DFT results

The neutral Mg vacancy in SrCaMgPSb in Cmc2<sub>1</sub> (30-atom simulation cell, with respect to the elemental phases) was studied in HSE06 (remark: doubtful: it includes the strain energy of another functional's geometry), where its formation energy equals 3.41 eV. Within MACE-MPA-0 (machine-learned potential), neutral Ga on the As site (next to 2 Al, 1 Ga and 1 In) in InGaAlAs<sub>3</sub> in C2 (36-atom simulation cell, with respect to the elemental phases) is found to have a formation energy of 1.49 eV. Within PBEsol, the neutral Ge vacancy in TiIrGe in Pnma (24-atom simulation cell, with respect to the elemental phases) is found to have a formation energy of 2.60 eV. A neutral S vacancy (site 2 of 7) in Ta2W2S7Te in P1 (24-atom cell, from the pure elements) was studied in r2SCAN+D3(BJ), where its formation energy equals 3.74 eV.